We ran vdW-DF-cx on ordered Sr0.25Ca0.75Te (No. 65) and found that its formation energy per atom is -1.7 eV atom⁻¹.